Q: What does PET-OMat-S (machine-learned potential) give for Mo3Rh [Pm-3n]?
A: The isotropic aggregate V$_P$ is 5.762 km s⁻¹, the S-wave velocity of the polycrystalline material is 2.750 km s⁻¹ and the elastic-constant Debye temperature T$_D$ is 370.3 K.

Q: What does r²SCAN give for the (010) facet of Sn$_5$MgTe$_6$ [#12] (thickness t = 6.6 Å) (remark: doubtful)?
A: The E$_{vac}$ − E$_F$ is 4.5 eV.

Task: estimate the PBEsol result for neutral C in an interstitial position (C$_{\mathrm{i}}$) in CuIrMg$_4$ [#123] (24-atom simulation cell, with respect to the elemental phases).
Answer: E$_{form}$ 1.6 eV

Task: estimate the GAM result for Se-site Bi (BiSe) in HgCdSe$_2$ [#122] (substituted fraction x = 1/16).
Answer: substitution energy E$_{sub}$ 1.7 eV

Q: What does r²SCAN give for Ga substituting for Sn (5-fold site) in Ba2Pd4Sn3Bi [C222] (1 in 9)?
A: The substitution energy E$_{sub}$ is 0.1 eV.

Q: What does LDA give for a neutral N-on-Cl antisite defect (NCl) in CuH$_3$NCl [#199] (48-atom supercell)?
A: The total magnetic moment per cell is 2 Bohr magnetons and the maximum spin magnetic moment on a single atom is 1.416 Bohr magnetons.

Q: What does WC give for a neutral Al-on-Mn antisite defect (AlMn) in AlAu$_2$Mn [#194] (32-atom supercell)?
A: The density of states N(E) averaged over approximately E$_F$ ± 0.4 eV is 0.348 states/eV per atom, the spin polarisation near the Fermi level is -24.60 %, the total magnetic moment per cell is 30.33 Bohr magnetons and the maximum spin magnetic moment on a single atom is 4.186 Bohr magnetons.

Q: What does SOGGA give for a neutral Nb vacancy in Ca2CrNbO6 [P21/c] (40-atom cell) (remark: not the ground state)?
A: The total magnetic moment per cell is 7 Bohr magnetons and the maximum spin magnetic moment on a single atom is 1.863 Bohr magnetons.

Task: estimate the r2SCAN+SOC result for the (001) facet of SnZr$_2$ [#62] (thickness t = 13.7 Å).
Answer: E$_{vac}$ − E$_F$ 3.2 eV

Q: What does r²SCAN give for C-site Ge (GeC) (next to 1 Nb and 3 Ta) in NbTa$_2$SiC$_4$ [#156] (substituted fraction x = 1/16)?
A: The substitution energy E$_{sub}$ is 2.8 eV.

Q: What does N12 give for Ir$_4$FeY$_2$P$_3$ [#115]?
A: The density of states N(E) averaged over approximately E$_F$ ± 0.4 eV is 0.420 states/eV per atom, the spin polarisation near the Fermi level is 3.08 % and the maximum spin magnetic moment on a single atom is 2.212 Bohr magnetons.

Q: What does PBEsol give for Cu$_2$Pt$_2$Zr$_7$Hf [#8]?
A: The formation energy is -0.4 eV/atom.

Q: What does HSE06 give for the (10-10) facet of InRuLa$_3$ [#194] (thickness t = 13.0 Å)?
A: The E$_{vac}$ − E$_F$ is 2.9 eV.

Q: What does PBEsol give for Co$_6$NbTi [#187] (remark: doubtful: the average over energy may be far from the value at the Fermi level itself, and can even change the other way)?
A: The density of states N(E) averaged over approximately E$_F$ ± 0.4 eV is 1.353 states/eV per atom.

Task: estimate the PBEsol result for the (11-20) facet of InAgAu$_2$Co [#156] (thickness t = 6.5 Å) (remark: doubtful: the cells may differ in a second way, such as a distortion that only some of them made, so their differences needn't come from the stated change).
Answer: specific surface energy 1.1 J m-2

Task: estimate the r²SCAN result for Te-site I (ITe) (next to 4 Pb and 2 Sn) in SnPbSeTe [#25] (substituted fraction x = 1/8).
Answer: theoretical gap between the highest occupied and lowest unoccupied levels 0.000 eV